Computed values

CaZn2As2 [P-3m1] by r²SCAN → energy separation between the two highest valence bands 0.00 eV
CaCeAg2Cl8 [P2/m] by r²SCAN+rVV10 → energy separation between the two highest valence bands 0.18 eV
Sr8As5Cl [I-4] by r²SCAN+rVV10 → energy separation between the two highest valence bands 0.00 eV
Rb2HoYS4 [No. 10] by r²SCAN+rVV10 → energy separation between the two highest valence bands 0.00 eV
Rb2U2O7 [No. 14] by r²SCAN → energy separation between the two highest valence bands 0.07 eV
Ra2GaGeN [No. 11] by r²SCAN+rVV10 → energy separation between the two highest valence bands 0.32 eV
AgPtIO6 [No. 163] by r²SCAN → energy separation between the two highest valence bands 0.00 eV
Ca2MgSb2 [No. 36] by r²SCAN+rVV10 → energy separation between the two highest valence bands 0.10 eV
RbK2Cu3P2 [No. 166] by r²SCAN → energy separation between the two highest valence bands 0.00 eV
C4H3N3 [No. 7] by r²SCAN+rVV10 → energy separation between the two highest valence bands 0.00 eV
Ba5Pt2O9 [No. 150] by r²SCAN → energy separation between the two highest valence bands 0.01 eV
alpha-LiNbWO6 by r²SCAN → energy separation between the two highest valence bands 0.49 eV
C8H15NO6 [No. 4] by r²SCAN+rVV10 → energy separation between the two highest valence bands 0.00 eV
SrBi2O(BO3)2 [P63/m] by r²SCAN+rVV10 → energy separation between the two highest valence bands 0.04 eV
C14H22 [No. 14] by r²SCAN+rVV10 → energy separation between the two highest valence bands 0.12 eV
C14H14N2O4 [No. 2] by r²SCAN+rVV10 → energy separation between the two highest valence bands 0.10 eV
Cs6Br2Cl3F [No. 12] by r²SCAN+rVV10 → energy separation between the two highest valence bands 0.00 eV
C12H10N6 [No. 2] by r²SCAN+rVV10 → energy separation between the two highest valence bands 0.00 eV
Li2Dy2ZrS6 [No. 12] by r²SCAN → energy separation between the two highest valence bands 0.01 eV
NaTlSnBr6 [No. 163] by r²SCAN+rVV10 → energy separation between the two highest valence bands 0.26 eV
K2NaNbSe4 [No. 121] by r²SCAN+rVV10 → energy separation between the two highest valence bands 0.00 eV
NaMg2RhH8 [P-3m1] by r²SCAN → energy separation between the two highest valence bands 1.78 eV
GaVO4 [No. 12] by r²SCAN → energy separation between the two highest valence bands 0.02 eV
LiAuIn2Se4 [I-42m] by r²SCAN+rVV10 → energy separation between the two highest valence bands 0.00 eV
Rb3K2TlCl6 [No. 12] by r²SCAN+rVV10 → energy separation between the two highest valence bands 0.86 eV
RbIn4I5 [No. 87] by r²SCAN+rVV10 → energy separation between the two highest valence bands 0.31 eV
Na2PbHgF8 [P2/m] by r²SCAN → energy separation between the two highest valence bands 0.76 eV
C10H21NO7Zn [P-1] by r²SCAN+rVV10 → energy separation between the two highest valence bands 0.01 eV
Na2RhO2F [No. 164] by r²SCAN → energy separation between the two highest valence bands 0.00 eV
BaAg2S2 [No. 62] by r²SCAN → energy separation between the two highest valence bands 0.15 eV
C3H5N13O2 [C2/c] by r²SCAN+rVV10 → energy separation between the two highest valence bands 0.02 eV
CH3NH3SnI3 [No. 6] by r²SCAN+rVV10 → energy separation between the two highest valence bands 1.79 eV